Calculated properties

[r2SCAN] wurtzite GaN [P63mc], Cd on Ga's site next to Sn on Ga's site, charge 0, atom: Sn with 4 N at 2.01 to 2.05 Å, part of the defect: ground-state Bader charge of Sn = 2.00 e
[RPBE] tantalum adatom on vanadium (110) (remark: the same calculation in r2SCAN+rVV10 missed its lab check on metal adatoms; the program warned about an electronic state; the slab's magnetism may be an artefact): E_b of the adatom relative to the free atom (negative = bound) = -6.053 eV
[r2SCAN+rVV10 on rescaled rev-vdW-DF2 geometries] H_Ni defect 4.3 Å beneath the Al-terminated (100) surface of NiAl, side-of-vacancy site for H, vacancy formation energy included (remark: the same calculation in rev-vdW-DF2 missed its lab check on pure metals; the clean slab may be magnetic; run without spin, though it may be magnetic): substitution energy E_sub, H on Ni site, μ_H = ½ μ(H₂, gas), μ_Ni = μ(ferromagnetic bulk Ni) = 1.62 eV
[r2SCAN+rVV10] hydroxylated MgO(111), with 13.1 bridging OH per nm², reaction O-H* + ZnEt2 → O-ZnEt* + C2H6 (first ligand exchange), cell area 0.91 nm² (remark: not checked against measurements): adsorption energy E_ads of the reactant (negative = exothermic) = -0.75 eV, reaction energy from separated reactants to separated products = -1.41 eV, reaction energy from isolated reactants to adsorbed products (before desorption) = -1.71 eV, desorption energy E_des of the gaseous product = 0.29 eV
[HSE06 (partly with r2SCAN force constants) + T-matrix and Boltzmann transport] bixbyite In₂O₃ [Ia-3], interstitial sodium, net charge +1 per defect, number density 1 x 10^20/cm^3, scattering by free charge carriers excluded (remark: the same calculation in r2SCAN missed its lab check on dopants that give free carriers; the defect's scattering is probably a little low): average phonon-defect scattering rate at 0.5 THz due to force-constant changes only = 0.014 ns⁻¹, average phonon-defect scattering rate at 1 THz due to force-constant changes only = 0.26 ns⁻¹, average phonon-defect scattering rate at 1.5 THz due to force-constant changes only = 1.7 ns⁻¹, average phonon-defect scattering rate at 2 THz due to force-constant changes only = 6.8 ns⁻¹, average phonon-defect scattering rate at 3 THz due to force-constant changes only = 56 ns⁻¹, average phonon-defect scattering rate at 4 THz due to force-constant changes only = 71 ns⁻¹
[optB86b-vdW on r2SCAN geometries] cubic molybdenum silicide (Mo₃Si) [Pm-3n], vacancy-mediated calcium diffusion, substituting for Mo, as a complex with a vacant Mo site (remark: the same calculation in r2SCAN missed its lab check): Q at fixed vacancy concentration = 2.51 eV
[binary-encounter-Bethe (BEB) theory on G0W0 levels//ωB97X-D3(BJ)] gaseous SnH3(hmds), name: (bis(trimethylsilyl)amido)trihydridotin (remark: not checked against measurements): electron ionization (EI) cross-section peak energy = 67 eV
[ωB97X-D3(BJ)] gas-phase conversion of Al(NH₂)₂F to Al(NH₂)₃ via protonolysis by NH₃ with release of HF: entropy change of the reaction at 298 K and 1 bar = -4.9 J/(mol K), ZPE contribution to the enthalpy of reaction = -7.3 kJ mol⁻¹
[r2SCAN+rVV10] clean Si(001)-2×1, strained by +1.5% in its plane, reaction Ge2H6(g) → GeH3* + GeH3* (dissociative adsorption; the two halves go to facing atoms of two dimer rows) at whichever two nearby dimer atoms give the lowest path (bare Si and bare Si), 2.44 nm² cell: ΔE_ZPE of the intrinsic activation barrier (adsorbed state → TS) = 0.02 eV, ZPE(adsorbed state before reaction) − ZPE(separated reactants) = -0.02 eV
[HSE06 ΔSCF on r2SCAN+rVV10 geometries] a-InGaZnO₄ functionalized with OH at 6.9 groups/nm², O atom (in C5H8InO3; bonded to H and In, and to In of the surface; donating an H bond to O) of the adsorbed product of the step O-In(acac)2* + H2O → O-In(OH)(acac)* + Hacac (earlier: In(acac)3 binds at O-H and loses acac as Hacac), surface coverage 0.86 nm⁻² (remark: its lab check passed, but had no case like this; one small patch, and a learned potential made the glass; the surface is metastable, as it has a lower form; the product may have lower forms): O 1s core ionization energy (relative to the vacuum level of the surface with no adsorbate, calibrated using one experimental peak) = 535.53 eV, O 1s relative binding energy (substrate line set to zero) = 0.99 eV
[r2SCAN] hexagonal Si₃N₄ [P6₃/m], (10-10) cleavage through a layer of interstitial H, isostructural with β-Si₃N₄, 1 hydrogen per primitive planar cell (4.53 per nm²), uncharged cell, split between atomic planes separated by 1.24 Å to expose silicon on each side (remark: not checked against measurements; the guest affects this cut only indirectly): maximum traction under rigid separation = 56.4 GPa, relative change in peak traction with respect to the pure crystal = -0.1 %
[r2SCAN] a-In-Zn-O (cation ratio In:Zn = 1:2), O atom (bonded to 2 In and 1 Zn at 1.96 to 2.14 Å), quenched structure 4, no defects (remark: such values missed their lab check; a learned potential made the glass): ¹⁷O NMR quadrupolar coupling parameter C_Q = 5.29 MHz, asymmetry parameter η of the electric field gradient tensor = 0.45
[HSE06] α-Al2O3 [R-3c], F on O's site next to F on O's site, charge -1, spin 1/2, about C1 symmetry, nucleus: Al with 5 O at 1.89 to 2.07 Å, 2.61 Å from the atom with the most spin (remark: this charge is never the stable one; the isotropic part lacks core polarization): ²⁷Al isotropic hyperfine coupling constant = 594 MHz, axial part b of the aluminum-27 hyperfine interaction (A∥ = A_iso + 2b) = 19.4 MHz
[RPBE] Zn substituting for Rh at the Σ3 (112)[1-10] symmetric tilt grain boundary in RhAl with the CsCl structure, one impurity atom per 0.87 nm² (remark: not checked against measurements): segregation energy at the most stable site, relative to a substitutional site in bulk RhAl (negative = favorable segregation) = -1.00 eV
[PBEsol] hydroxylated (-111)-oriented monoclinic HfO₂ surface with 2.3 × 10¹⁴ terminal and 2.3 × 10¹⁴ bridging OH per cm², band of the Mo-O stretch of O bonded to Mo (one mode per cell) at the reacting site after the step O-H* + O-MoO2Cl* → (O)2MoO2* + HCl (earlier: MoO2Cl2 binds at O-H and loses Cl as HCl), 1.3 nm² surface cell (remark: not checked against measurements; other bonds also changed, which the equation doesn't show; the product may have lower forms): IR band intensity per simulation cell (electric field along the surface normal) = 130 km/mol
[B2GP-PLYP-D3(BJ)//ωB97X-D3(BJ)] gaseous La(OAc)3, name: tris(acetato)lanthanum (remark: not checked against measurements): adiabatic ionisation potential (AIP) for forming the rearranged cation = 9.49 eV